Mo(CH3NCH2)(N(CH3)2)3 adsorbed on Mo(110) precovered with 24.0 B per nm², 1.75 nm² of surface per periodic cell; rev-vdW-DF2 (remark: this method missed its lab check on clean surfaces; the search may have missed a lower arrangement of the layer); formation energy w.r.t. Mo(s) + CH₄(g) + NH₃(g) + H₂(g): 4.58 eV; weakening of adsorption relative to the clean surface (positive if weaker): -0.11 eV
substitutional fluorine impurity (F_O) in amorphous InGaZnO₄, O site originally coordinated by two Ga (1.85, 1.86 Å) and one Zn (2.11 Å), Fermi level at the CBM, referenced to ½F₂ and ½O₂; DD-PBE0 (remark: a learned potential made the glass; not checked against measurements; one site in one model; includes a lasting rearrangement of the glass); defect formation energy E^f[X^q] for q = -1: -1.47 eV
CCHCH(O)CHCC_ads on ruthenium (101̄1); rev-vdW-DF2 (remark: this method missed its lab check); formation energy taking CH₄(g), H₂O(g) and H₂(g) as reference states: 5.49 eV